First-principles data

formula  symmetry  case  functional  remark  result
GaAlBi2  R3m  (11-20) surface, 11.2 Å film  PBEsol  -  E_surf 0.4 J m⁻²
BaIr  R-3m  -  HSE06  -  electronic density of states near the Fermi level (within about 0.2 eV) 0.561 states/eV per atom; spin polarization near the Fermi level -27.53 %; largest local spin magnetic moment μ_spin 0.566 μB
Ag1 Ga1 Zn2  P4/mmm, #123  -  HISS  doubtful  Fermi velocity averaged over the Fermi surface 12.65 10⁵ m/s
Al5 Ni4 Rh1  P4/mmm, #123  (110) face, 4.1 Å film  HSE06  -  vacuum work function 4.8 eV
Cs2 Ge1 I4  I4/mmm, #139  neutral Ge monovacancy, 35-atom cell  r2SCAN+rVV10  doubtful: the moment doesn't fit the electron count, so bands are partly filled on this k-mesh  total spin moment per cell 0.502 μB; largest local spin magnetic moment μ_spin 0.036 μB
Co1 Ir1  P-3m1, #164  (10-11) face, 4.4 Å film  HISS  -  magnetic moment 1.5 μ_B/atom
Ga4 S3 Te1  Cm, #8  -  r2SCAN+D3(BJ)  doubtful  electron effective mass m* 0.22 m0
Cr1 Cu2 S4  P-42m, #111  -  rVV10  -  E_form -0.5 eV/atom
Ag8 Pt1  I4/mmm, #139  -  r2SCAN  -  E_form 0.0 eV/atom
Hf1 N4 Ti1 Zr2  C2/m, #12  (010) face, 7.9 Å film  PBEsol  -  electronic density of states near the Fermi level (within about 0.2 eV) 0.513 states/eV per atom
Ga2 Te5  I4/m, #87  Re-for-Ga substitution, 1 in 8  HSE06  -  substitutional energy 3.6 eV
Au1 Sb3 Se3  P2_1/m, #11  Si-for-Sb substitution (next to 2 Au and 3 Se), 1 in 12  PET-MAD-S 1.6 (machine-learned potential)  -  substitutional energy 0.3 eV